DFT results

## trirutile-type magnesium tantalate, magnesium-site platinum, 1 in 4
r2SCAN meta-GGA results
substitutional energy: 7.32 eV

## Sc4N2Se3 (space group C2/m), nitrogen-site arsenic, 1 in 6
SevenNet-0 (machine-learned potential) results
substitutional energy: 2.00 eV